Computed values

When Ba12Ga3O5 (#230) is calculated with HSE06+D3, the computed band gap is 0.00 eV.

When Ca4Al2N (#141) is calculated with DFT-HSE06, the computed band gap is 0.00 eV.

When Ca2PdGa3 (#8) is calculated with DFT-r2SCAN, the computed band gap is 0.00 eV.

When alpha-GaGeTe is calculated with an optimally tuned hybrid with spin-orbit coupling, the computed band gap is 0.84 eV.